First-principles data

Q: What does optB88-vdW//r2SCAN+rVV10 give for the reaction Co(C5H5)(CO)* + H2 → CoH(CO)* + CpH on amorphous Si3N4 with 4.3 NH2 and 4.3 NH per nm², carrying the product of CoCp(CO)2 → Co(C5H5)(CO)* + CO (1.16 nm² of surface per supercell) (remark: not checked against measurements; a spin crossing wasn't calculated; its edge-sharing tetrahedra may be unusually reactive; one patch of a glass that a learned potential made; the precursor's own reaction is doubtful; the reference surface relaxed to a lower form; the slab has a lower form)?
A: The transition-state energy (relative to the separated reactants) is 1.58 eV.